- copper (Cu) [Fm-3m], substitutional Cl-S pair (both on Cu sites), 108-site supercell, 3.03 Å apart, on lattice sites 2.53 Å apart, sharing no host neighbours: PBEsol on rescaled r²SCAN geometries (remark: the same calculation in r2SCAN missed its lab check on indium's pairs in Cu and Ag; the interaction reaches far, so further shells and periodic images may matter) binding energy (positive for attraction) 0.412 eV